DFT results

- Ag2ZrCl6 (No. 148), (11-20) facet, 9.9 Å thick: DFT-r2SCAN valence band maximum below the vacuum level 7.15 eV
- Ti2Te3 (No. 12), (010) facet, 3.7 Å thick: DFT-r2SCAN valence band maximum below the vacuum level 4.99 eV
- PtSiS, (100)-cut slab, ≈9-Å-thick layer: MS-B86bl valence band maximum below the vacuum level 4.80 eV
- MgCd4S2Te3 (No. 160), (11-20) facet, 8.8 Å thick: DFT-HSE06 valence band maximum below the vacuum level 6.07 eV